Computed values

Compound	Space group	Functional	ΔH$_f$ [eV atom⁻¹]
BaCu$_3$Si	No. 160	BEEF-vdW	-0.14